Computed values

HSE06 on r2SCAN geometries run on InGaZnO4 in the amorphous phase, In atom (bonded to 6 O; 2.56 Å from the defect) at interstitial H (charge +1; as a hydroxyl; nearest metals Zn at 2.5 Å, In at 2.6 Å, Ga at 3.0 Å, In at 3.0 Å and In at 3.2 Å) (remark: such values missed their lab check, which had only other elements; a learned potential made the glass; includes a lasting rearrangement of the glass) finished: ¹¹⁵In quadrupolar coupling constant C_Q = 142 MHz